DFT results

| compound | symmetry | system | method | remark | surface energy [J/m²] |
|---|---|---|---|---|---|
| YLaGeSe(11-20) | R3m | film thickness 4.2 Å | r²SCAN+SOC | doubtful: it includes the strain energy of another functional's geometry | 1.0 |
| Cu2Sr3Ge3(001) | Cmcm | film thickness 7.9 Å | PET-OMat-S (machine-learned potential) | - | 0.8 |
| AlInAg2Sc4(10-10) | R-3m | film thickness 7.0 Å | LDA | doubtful: it includes the strain energy of another functional's geometry | 1.6 |
| Y6CSe5(010) | C2/m | film thickness 17.8 Å | r²SCAN+SOC | doubtful: it includes the strain energy of another functional's geometry | 0.9 |
| orthorhombic BeSiN2 | Pna21 | (010) surface, 8.6 Å film | PET-OMat-S (machine-learned potential) | - | 2.4 |
| AlCu4Pt3(11-20) | R3m | film thickness 6.8 Å | EAM (force field) | - | 1.9 |
| Al4NiSc2Si2(101) | I4/mmm | film thickness 7.8 Å | PBEsol | - | 1.5 |
| Mg3Y3CuZn2 | P-62m | (10-10) surface, 6.4 Å film | HSE06 | doubtful: it includes the strain energy of another functional's geometry | 1.3 |
| MnCo8 | I4/mmm | (001) surface, 6.9 Å film | PBEsol | - | 2.9 |
| V3CoNi2 | P4/mmm | (101) surface, 9.8 Å film | PET-OMat-S (machine-learned potential) | - | 2.8 |
| Cu4Ni4Rh(001) | I4/mmm | film thickness 5.3 Å | PET-OMat-S (machine-learned potential) | - | 2.0 |
| ZrHf2Mg(110) | P4mm | film thickness 6.6 Å | PBEsol | - | 1.7 |
| CaPtAl | Pbcm | (010) surface, 11.3 Å film | MACE-MPA-0 (machine-learned potential) | - | 1.2 |
| Mo6Nb(0001) | R-3m | film thickness 12.7 Å | r2SCAN | - | 3.4 |
| GaAl2P2As(010) | Imm2 | film thickness 5.9 Å | rev-vdW-DF2 | doubtful: it includes the strain energy of another functional's geometry | 1.0 |
| Al6Zn2Rh(10-10) | P-62m | film thickness 18.4 Å | mBEEF | doubtful: it includes the strain energy of another functional's geometry | 0.9 |
| Mg3BN3 (magnesium boron nitride) | P4/mmm | (110) facet, film thickness 6.5 Å | optB88-vdW | doubtful: it includes the strain energy of another functional's geometry | 0.9 |
| PdLaGeN(100) | P4/nmm | film thickness 7.9 Å | PET-MAD-S 1.6 (machine-learned potential) | - | 1.1 |
| Ni2Ti13(010) | P-1 | film thickness 12.8 Å | HSE06 | doubtful: it includes the strain energy of another functional's geometry | 2.3 |
| SnCuAuAg(11-20) | P3m1 | film thickness 4.2 Å | rev-vdW-DF2 | doubtful: it includes the strain energy of another functional's geometry | 0.8 |
| VCuRb2S4(010) | Fddd | film thickness 16.6 Å | r2SCAN | - | 0.3 |
| MnGa2O4 | C2/m | (110) surface, 5.7 Å film | N12 | not the ground state; doubtful: it includes the strain energy of another functional's geometry | 0.7 |
| SnCu2Ca2(100) | C2/c | film thickness 14.1 Å | PBEsol | - | 0.9 |
| Ru5Zr4Y(110) | P4/mmm | film thickness 6.9 Å | MACE-MPA-0 (machine-learned potential) | - | 1.8 |
| Sc3GeTe2(001) | Fddd | film thickness 18.0 Å | HISS | doubtful: it includes the strain energy of another functional's geometry | 1.4 |
| Ir4ScY3(110) | P4/mmm | film thickness 4.6 Å | PBEsol | - | 1.5 |
| InAl4Sb5 | I-4 | (100) surface, 19.7 Å film | HSE06 | doubtful: it includes the strain energy of another functional's geometry | 0.9 |
| Hg4CdSSe4(100) | Imm2 | film thickness 8.6 Å | optB88-vdW | doubtful: it includes the strain energy of another functional's geometry | 0.4 |
| RhAgCs2F6(110) | Fm-3m | film thickness 6.2 Å | SevenNet-l3i5 (machine-learned potential) | - | 0.2 |
| Ti6Ga2As | P-62m | (10-10) surface, 6.0 Å film | PBEsol | - | 2.3 |
| WGe2 (tungsten digermanide) | Pnma | (001) facet, film thickness 8.5 Å | r2SCAN | - | 2.5 |
| Ga2CoFe4(0001) | R-3m | film thickness 5.8 Å | PET-OMat-S (machine-learned potential) | - | 2.2 |